- D022 MoNi3: DFT (PBEsol) density 9.868 g/cm³, mean distance to the nearest neighbour 2.500 Å, lattice constant a 3.536 Å, lattice constant c 7.323 Å, mean distance from the Ni site to its 12 nearest neighbours 2.530 Å
- anti-ThCr2Si2-type Gd2BiO2, +2% equibiaxial strain in (001): BLYP+U net magnetic moment 2.80 μB per atom
- AgVO3 (R-3c): DFT (PBEsol) density of states within about 0.2 eV of the Fermi level 0.455 states/eV per atom
- ZnNiH3 (Pm-3m): DFT (LDA) formation energy 0.07 eV per atom
- LaSeO3F (P-1): DFT (PBEsol) calculated band gap 4.10 eV
- ordered Sr0.5Ca0.5Br (R-3m): DFT (PBEsol) elastic constant C13 10.37 GPa, elastic constant C33 32.79 GPa, elastic constant C44 3.30 GPa, Poisson's ratio (Hill average) 0.336, longitudinal speed of sound in a polycrystal 2.578 km/s, transverse speed of sound in a polycrystal 1.283 km/s
- Zr2AgIn (Pmm2): DFT (r2SCAN) density of states within about 0.2 eV of the Fermi level 0.738 states/eV per atom, mean Fermi velocity 3.061 10⁵ m/s, Drude plasma energy (mean over directions) 3.439 eV, resistivity times mean free path, ρλ (mean over directions) 16.37 10⁻¹⁶ Ω m²
- Cd2Hg2S3Te (Pc): DFT (LDA) (remark: doubtful: the gap is so narrow that the bands may be crossed or inverted) calculated band gap 0.04 eV
- ordered Rb2Te0.5Se0.5 (P4/mmm): HISS+SOC calculated smallest direct gap 2.717 eV
- LaRu2Si2N (I4/mmm), +3% strain applied along the [110] axis: DFT (LDA) volume 15.7 Å³ per atom
- Mg2Zn3Se4Te (Imm2), at a pressure of 4 GPa: DFT (r2SCAN) static dielectric constant 8.0
- InTaO4 (Cmmm), +4.5% [010]/[100] shear strain: DFT (PBEsol) calculated band gap 2.53 eV